First-principles data

At the HSE06 on r²SCAN geometries level, a Ga atom (bonded to 4 O; 3.78 Å from the defect) at interstitial H (charge +1; as a hydroxyl; nearest metals In at 2.6 Å, In at 2.6 Å, Zn at 2.8 Å, Ga at 3.0 Å and Ga at 3.0 Å) in low-density amorphous structure of InGaZnO4 at 5.53 grams per cubic centimetre (remark: such values missed their lab check; a learned potential made the glass) shows a quadrupole coupling C_Q of ⁷¹Ga of -25.9 MHz.